Simulation summary

KN₃ (space group C2/m), gap: HSE06, wavelength: 589, thickness: 500
functional: DFT (r2SCAN)
theoretical Kane energy parameter of the lowest vertical band-to-band transition: 0.08 eV

InS (space group P63/mmc)
functional: DFT (r2SCAN)
theoretical Kane energy parameter of the lowest vertical band-to-band transition: 2.43 eV
theoretical absorption onset relative to the band gap: 0.15 eV

AsTeI (space group P3m1), gap: HSE06, wavelength: 589, thickness: 500
functional: r²SCAN+rVV10
theoretical Kane energy parameter of the lowest vertical band-to-band transition: 2.21 eV

RbKNa₂Te₄ (space group P6̄m2)
functional: DFT (r2SCAN)
theoretical Kane energy parameter of the lowest vertical band-to-band transition: 0.00 eV